First-principles data

zinc-blende ZnS (space group F-43m) by PET-OMat-S (machine-learned potential) -> directionally averaged lattice thermal conductivity κL at 300 K 34.23 W/m-K, direction-averaged lattice contribution to the thermal conductivity at 300 K with every element isotopically pure 37.79 W/m-K [observed: thermal conductivity = 0.27 W/(cm K) (cubic, 300 K)]